Simulation summary

Mg3Zn3Se5Te (P3m1) by DFT (r2SCAN) → effective mass of electrons 0.17 m_0
Be1 Cu1 Ga1 Se3 (Cc, no. 9), +1% biaxial strain in the (001) plane, other dimensions held by GLLB-SC → effective mass of electrons 0.15 m_0
C5 Fe1 O5 (C2/c, no. 15), at 2 GPa by rVV10 (remark: doubtful: two programs disagree under rVV10) → effective mass of electrons 4.39 m_0
ordered LaTa₀.₅Nb₀.₅O₄ (P2, no. 3) by hybrid DFT (HSE06) → effective mass of electrons 2.57 m_0
O9 Pb1 Si4 (P6̄c2, no. 188) by LAK → effective mass of electrons 0.96 m_0
Mg5 P4 Sr1 (P3̄m1, no. 164) by DFT (r2SCAN) → effective mass of electrons 0.47 m_0
Al1 P1 S1 Se3 (P1, no. 1) by HISS+SOC → effective mass of electrons 0.66 m_0
In3GaAl2As6 (Cm) by DFT (r2SCAN) → effective mass of electrons 0.06 m_0